{"formula": "adsorbate-free Si(001)-(2×1)", "case": "reaction Si2H6(g) → SiH3* + SiH3* (dissociative adsorption; the two halves go to the two atoms of one dimer) at whichever two nearby dimer atoms give the lowest path (bare Si and bare Si), lateral cell area of 2.36 nm²", "xc": "r2SCAN+rVV10", "Si-Si distance at the transition state (a bond that the reaction forms, shorter of two) [Å]": 2.51, "Si-Si distance at the transition state (a bond that the reaction forms, longer of two) [Å]": 2.66, "TS bond length of the Si–Si bond that is cleaved [Å]": 2.49, "lower bound on the magnitude of the imaginary frequency at the transition state [1/cm]": 237}